Simulation summary

Crystal	System	Theory	Remark	¹⁷O C_Q [MHz]	EFG asymmetry parameter η
amorphous In-Ga-Zn oxide (In:Ga:Zn = 1:2:1)	O atom (bonded to 2 In, 1 Ga and 1 Zn; 3.48 Å from the defect) at interstitial H (charge +1; as a hydroxyl; nearest metals Zn at 2.3 Å, Ga at 2.5 Å, In at 2.7 Å, Zn at 2.8 Å and Ga at 3.0 Å)	r2SCAN	such values missed their lab check; a learned potential made the glass; includes a lasting rearrangement of the glass	1.32	0.77